DFT results

When Mg2Zr3In3 (C222) is calculated with MACE-MPA-0 (machine-learned potential), the cell volume per atom is 22.3 Å³ per atom.
When wolframite-type GaTaO4 (P2/c) (+0.5% uniaxial strain along [100]) is calculated with HSE06+BSE (remark: doubtful: the k-points may have missed a band edge, or a crossing of bands), the binding energy of the lowest zero-momentum exciton is 0.561 eV.
We ran HSE on WPtAg (P4/nmm) (under biaxial strain of +1.2% in the (001) plane) and found that its softest optical mode frequency at q = 0 (negative if unstable) is 27.80 cm⁻¹.
When Nb2Ag (P4/nmm) is calculated with r2SCAN+SOC, the D(E) averaged from about 0.2 eV below to about 0.2 eV above E_F is 0.768 states/eV per atom.
We ran PET-OMAD-S (machine-learned potential) on Ga5N4As (I-4m2) (on the lattice of Al5N4As) (remark: without LO-TO splitting) and found that its highest optical phonon frequency at Γ is 672 cm⁻¹.
We ran HSE on Na2Te5 (C2/m) and found that its calculated energy gap is 0.45 eV.
We ran PET-OMAD-S (machine-learned potential) on Sn2Si3Ge5 (R3m) and found that its softest optical mode frequency at q = 0 (negative if unstable) is 32.77 cm⁻¹, its lattice thermal conductivity (κ_xx + κ_yy + κ_zz)/3 at room temperature is 14.17 W/m-K, its κ_L perpendicular to c at room temperature is 17.15 W/m-K, its lattice thermal conductivity parallel to c (300 K) is 8.195 W/m-K and its average κ_L at room temperature (isotopically pure) is 15.53 W/m-K.
When SrGe2Cl6 (C2/m) is calculated with PET-MAD-S 1.6 (machine-learned potential) (remark: doubtful: it includes the strain energy of another functional's geometry), the formation energy per atom is -1.48 eV per atom.
When SrPdF6 (Fm-3m) is calculated with mBEEF (remark: doubtful), the average electron effective mass is 1.88 m_e.
When Ti2PtS3Se3 (P3m1) is calculated with rVV10, the D(E) averaged from about 0.2 eV below to about 0.2 eV above E_F is 0.215 states/eV per atom, the G_H is 23.40 GPa, the E_VRH is 58.98 GPa, the C11 is 123.8 GPa, the C12 is 35.00 GPa and the C13 is 20.19 GPa.
When MoV2C2 (R-3m) (fixed ZrV2C2 cell) is calculated with GGA-PBEsol, the calculated energy gap is 0.00 eV.
When Ir3Rh (Pm-3m) is calculated with PBEsol+DMFT, the maximum long-time d-shell magnetic moment in the paramagnetic phase is 0.069 Bohr magnetons, the maximum short-time (τ = 0) d-shell moment is 1.285 Bohr magnetons and the effective mass enhancement is 1.034.
We ran r2SCAN+D4 on SrZnCdF6 (P312) (under biaxial strain of -1% in the (0001) plane) and found that its ε_∞ (isotropic average) is 2.204, its mean long-wavelength refractive index is 1.484 and its refractive index difference n_e − n_o is -0.033.
When GaAl3PAs3 (Pmm2) is calculated with r2SCAN-L, the cell volume per atom is 22.2 Å³ per atom.
We ran r²SCAN on In6As2Se3S (C2) and found that its shear sound speed (polycrystalline) is 2.223 km/s and its θ_D from the mean sound velocity is 256.8 K.
When YAgS2 (C2) is calculated with HSE, the calculated lowest direct bandgap is 3.319 eV.